Task: estimate the r2SCAN+D3(BJ) result for CH3SiNO in Pnma (on the lattice of CH3GeNO) (remark: doubtful).
Answer: hole mass (harmonic mean over directions) 2.962 m_e

Task: estimate the mBJ result for HfGeO4 in Cmmm.
Answer: hole mass (harmonic mean over directions) 1.957 m_e

Q: What does PBEsol give for coesite (SiO₂) (-1.6% (010) biaxial strain) (remark: doubtful)?
A: The hole mass (harmonic mean over directions) is 3.516 m_e.

Q: What does PBEsol give for Pb2ZnWO6 in Fm-3m (remark: doubtful)?
A: The hole mass (harmonic mean over directions) is 0.734 m_e.

Task: estimate the PBEsol result for monoclinic Mg₂HfZrN₄ in P2/m (+2% biaxial (001) strain at constant perpendicular cell length).
Answer: hole mass (harmonic mean over directions) 0.467 m_e, energy relative to the unstrained cell 12.86 meV/atom and mean in-plane stress, positive in tension 8.791 GPa

Task: estimate the PBEsol result for rhombohedral YGaCl₆ in R3̄ (lattice fixed to that of BiGaCl₆) (remark: doubtful).
Answer: hole mass (harmonic mean over directions) 1.038 m_e

Task: estimate the HISS result for triclinic C₆H₄F₈N₂O₆ in P1̄ (+1.6% biaxial (100) strain at constant perpendicular cell length) (remark: doubtful).
Answer: hole mass (harmonic mean over directions) 7.873 m_e

Task: estimate the PBEsol result for orthorhombic MgCd₂SSe₂ in Cmc2₁.
Answer: hole mass (harmonic mean over directions) 0.381 m_e

Q: What does MS0 give for monoclinic MgAu₂SiS₂Se₂ in C2 (remark: doubtful)?
A: The hole mass (harmonic mean over directions) is 1.044 m_e.

Q: What does PBEsol give for cubic LiGaC₄N₄ in P4̄3m (remark: doubtful)?
A: The hole mass (harmonic mean over directions) is 3.247 m_e.

Q: What does PBEsol give for ferroelectric orthorhombic ZrO₂?
A: The hole mass (harmonic mean over directions) is 1.928 m_e.

Q: What does PBEsol give for tetragonal Pb₂SnTiO₆ in P4mm?
A: The hole mass (harmonic mean over directions) is 0.588 m_e, the shear modulus (Hill average) is 53.73 GPa, the Young's modulus (Hill average) is 140.6 GPa, the energy relative to the Fm-3m structure is -17.04 meV/atom and the Poisson's ratio (Hill average) is 0.308.